Formula	System	Functional	Result
spinel CuZr2S4 (110)	ZrS1.5 (out of ZrS2) termination above CuZrS2 and, on the other side, 0.5 S (out of ZrS2) termination above CuZrS2	r²SCAN	average surface formation energy 0.99 J m⁻²; mean tensile surface stress τ (in-plane average) -0.2 N/m
defect chalcopyrite ZnGa2Se4 (102)	ZnGa2Se3 termination above Se and, on the other side, Se termination above ZnGa2Se3	r²SCAN	average surface formation energy 0.52 J m⁻²; E − E_VBM of occupied surface states 0.57 eV; mean tensile surface stress τ (in-plane average) 0.1 N/m